Simulation summary

Compound  Symmetry  Method  Elastic stiffness constant C44 [GPa]  ν (Hill average)  Polycrystalline P-wave velocity [km/s]  Speed of sound (shear waves, polycrystal) [km/s]  Debye temperature Θ_D from the average sound velocity [K]
ordered Sc0.25Ga0.5Al0.25N  I-4  PET-MAD-S 1.6+D3(BJ) (machine-learned potential)  126.7  0.296  7.938  4.270  624.4